a-HfO$_2$ with an OH site density of 6.7 sites/nm², H2O adsorbed on a full inhibitor layer of benzotriazole (bound by benzotriazole + OH* → C6H4N3* + H2O; 4.2 per nm²), 1.19 nm² cell, gas at 10 Pa / transition-state theory on HSE06-D3(BJ)//r2SCAN+rVV10 (remark: r2SCAN+rVV10 missed its lab check on layers' densities and losses; one patch of a glass that a learned potential made) / base-10 logarithm of the equilibrium fractional coverage of the intact adsorbate at 250 °C, without reactions -3.5
Ru (10$\bar{1}$0), bare, bis(ethylcyclopentadienyl)ruthenium adsorbed on a full inhibitor layer of (dimethylamino)trimethylsilane (bound by SiMe3(NMe2) → SiC5H14N* + ½ H2; 2.2 per nm²), 0.92 nm² cell, gas at 10 Pa / transition-state theory on r2SCAN+rVV10 (remark: not checked against measurements; its electronic state is in doubt; r2SCAN+rVV10's magnetism here may be an artefact; with estimated vibrations) / base-10 logarithm of the equilibrium fractional coverage of the intact adsorbate at 250 °C, without reactions -4.6